| crystal | space group | method | remark | conduction-band effective mass [m0] |
|---|---|---|---|---|
| tetragonal MgGe2S2Se | I4/mmm | DFT-PBEsol | - | 0.14 |
| orthorhombic MgCa2S3 | Immm | DFT (LDA) | - | 0.45 |
| La6MoO12 | R-3 | optB88-vdW | doubtful | 4.73 |
| LaPtSb | F-43m | mBJ | doubtful: the gap is so narrow that the bands may be inverted | 0.03 |
| rhombohedral BiFeB2O6 | R-3 | HISS | not the ground state | 1.99 |
| monoclinic LiCdGaTe3 | Cm | DFT-r2SCAN | doubtful | 0.18 |
| rhombohedral KRhO2 | R3m | DFT-r2SCAN | - | 1.27 |
| orthorhombic InB4N3P2 | Imm2 | DFT-r2SCAN | - | 0.66 |